Simulation summary

Within r²SCAN+rVV10, the reaction Al-O + H2O → Al-OH + H-O of one molecule with one Al-O bond in Zr2Al2O7 in non-crystalline form (reaction at Al in 5-fold O coordination, cleaving a representative 1.81 Å bond to O that is linked to 1 Al and 2 Zr at 112° and 133° to the cleaved bond) (remark: a learned potential made the glass; other bonds change too) is found to have a change in zero-point energy on forming the prereaction complex from the gas-phase molecule and the empty glass of 0.11 eV.
The reaction Si-CH3 + NH3 → Si-NH2 + CH4 of one molecule with one Si-CH3 bond in carbon-doped oxide (SiCOH) with one CH3 for every three Si (amorphous Si30C10O55H30 model) (single site chosen for a low-energy transition state: bond length 1.83 Å, Si under attack with 3 O and 1 C neighbors, departing C with 3 H and 1 Si neighbors and angles to the bond of 110°, 111° and 112°) was studied in r²SCAN+rVV10 (remark: the glass is a bond-switching model), where its change in zero-point energy on forming the prereaction complex from the gas-phase molecule and the empty glass equals 0.16 eV, its transition-state ΔZPE with respect to the free molecule and the bare glass equals -0.04 eV and its ZPE correction to the reaction energy (relative to the free gas and the empty glass, by-product removed to the gas phase) equals -0.01 eV.
Within r²SCAN+rVV10, the reaction Si-O + H2O → Si-OH + H-O of one molecule with one Si-O bond in Na2Si2O5 in non-crystalline form (at one 1.57 Å bond chosen for a low-energy saddle point, where the Si under attack has 4 O neighbours and the leaving O has 1 Si and 3 Na, its other bonds lying at 119°, 119° and 120° to this one) (remark: a learned potential made the glass; other bonds change too) is found to have a change in zero-point energy on forming the prereaction complex from the gas-phase molecule and the empty glass of 0.11 eV.
Within r²SCAN+rVV10, the reaction Si-O + HCl → Si-Cl + H-O of one molecule with one Si-O bond in porous organosilicate glass (SiCOH) with two methyl groups to three Si (modelled as Si27C18O45H54) (at one 1.61 Å bond picked as typical, with the attacked Si bonded to 4 O, and the leaving O to 2 Si at an angle of 149° to the bond) (remark: the glass is a bond-switching model) is found to have a change in zero-point energy on forming the prereaction complex from the gas-phase molecule and the empty glass of 0.05 eV and a zero-point energy correction to the reaction energy (relative to the free gas and the empty glass) of 0.14 eV.
Within r²SCAN+rVV10, the reaction Si-O + H2O → Si-OH + H-O of one molecule with one Si-O bond in OH-containing amorphous SiO2 (OH/Si molar ratio 1/6, cell composition Si36O75H6) (scission of a representative 1.62 Å bond, with 4 O around the attacked silicon and 2 Si subtending 142° at the leaving oxygen) (remark: the glass is a bond-switching model) is found to have a change in zero-point energy on forming the prereaction complex from the gas-phase molecule and the empty glass of 0.10 eV, a transition-state ΔZPE with respect to the free molecule and the bare glass of 0.00 eV and a zero-point energy correction to the reaction energy (relative to the free gas and the empty glass) of 0.11 eV.
Within r²SCAN+rVV10, the reaction Si-N + HF → Si-F + H-N of one molecule with one Si-N bond in amorphous SiBCN with 8% H (modelled as Si28B24N54C8H10) (at one 1.83 Å bond picked for a low product, with the attacked Si bonded to 3 N and 1 C, and the leaving N to 1 B and 2 Si at angles of 97° and 127° to the bond) (remark: the glass is a bond-switching model; this glass's gap and easiest reactions may be those of defects) is found to have a change in zero-point energy on forming the prereaction complex from the gas-phase molecule and the empty glass of 0.07 eV, a transition-state ΔZPE with respect to the free molecule and the bare glass of -0.02 eV and a zero-point energy correction to the reaction energy (relative to the free gas and the empty glass) of 0.16 eV.
The reaction Si-H + H2 → Si-H + H2 of one molecule with one Si-H bond in a-SiN:H with 20 at.% H (Si44N62H26 model) (one typical 1.47 Å Si–H bond, bonded neighbours: 1 H and 3 N for the target Si, 1 Si for the outgoing H) was studied in r²SCAN+rVV10 (remark: the glass is a bond-switching model), where its change in zero-point energy on forming the prereaction complex from the gas-phase molecule and the empty glass equals 0.09 eV.
Within r²SCAN+rVV10, the reaction As-As + H2O → As-OH + H-As of one molecule with one As-As bond in As2Se3 in non-crystalline form (at one 2.57 Å bond picked as typical, with the attacked As bonded to 2 Se and 1 As, and the leaving As to 2 Se and 1 As at angles of 96° and 97° to the bond) (remark: a learned potential made the glass) is found to have a change in zero-point energy on forming the prereaction complex from the gas-phase molecule and the empty glass of 0.07 eV and a zero-point energy correction to the reaction energy (relative to the free gas and the empty glass) of -0.01 eV.
Within r²SCAN+rVV10, the reaction Si-O + CH3OH → Si-OCH3 + H-O of one molecule with one Si-O bond in SiO2 in non-crystalline form (for one 1.63 Å Si–O bond chosen for its low-energy transition state, attacked Si coordinated by 4 O, leaving O by 2 Si, Si–O–Si angle 125°) (remark: a learned potential made the glass) is found to have a change in zero-point energy on forming the prereaction complex from the gas-phase molecule and the empty glass of 0.09 eV, a transition-state ΔZPE with respect to the free molecule and the bare glass of -0.05 eV and a zero-point energy correction to the reaction energy (relative to the free gas and the empty glass) of 0.06 eV.
The reaction Si-N + HBr → Si-Br + H-N of one molecule with one Si-N bond in hydrogenated amorphous silicon carbonitride (a-SiCN:H, 39 at.% H, Si36N22C28H54 cell) (at one 1.77 Å bond picked for a low transition state, with the attacked Si bonded to 1 H, 1 N and 2 C, and the leaving N to 1 H and 2 Si at angles of 114° and 121° to the bond) was studied in r²SCAN+rVV10 (remark: the glass is a bond-switching model), where its change in zero-point energy on forming the prereaction complex from the gas-phase molecule and the empty glass equals 0.03 eV and its zero-point energy correction to the reaction energy (relative to the free gas and the empty glass) equals 0.16 eV.
The reaction Si-O + H2 → Si-H + H-O of one molecule with one Si-O bond in OSG network (SiCOH) of composition Si32C16O48H32 whose bridging units are 25% CH2 (scissile bond of 1.63 Å chosen to give a low-energy transition structure, attacked Si center bearing 3 O and 1 C, departing O 2-fold coordinated by Si with a bond angle of 138°) was studied in r²SCAN+rVV10 (remark: the glass is a bond-switching model), where its change in zero-point energy on forming the prereaction complex from the gas-phase molecule and the empty glass equals 0.04 eV, its transition-state ΔZPE with respect to the free molecule and the bare glass equals 0.11 eV and its zero-point energy correction to the reaction energy (relative to the free gas and the empty glass) equals 0.24 eV.
Within r²SCAN+rVV10, the reaction Si-H + HF → Si-F + H2 of one molecule with one Si-H bond in hydrogenated amorphous silicon carbonitride (a-SiCN:H, 21 at.% H, Si46N32C26H28 cell) (at one 1.49 Å bond picked as typical, with the attacked Si bonded to H at 1.49, N at 1.87, C at 1.88 and C at 1.98 Å, and the leaving H to 1 Si) (remark: the glass is a bond-switching model; this glass's gap and easiest reactions may be those of defects) is found to have a change in zero-point energy on forming the prereaction complex from the gas-phase molecule and the empty glass of 0.07 eV, a transition-state ΔZPE with respect to the free molecule and the bare glass of -0.04 eV and a ZPE correction to the reaction energy (relative to the free gas and the empty glass, by-product removed to the gas phase) of -0.14 eV.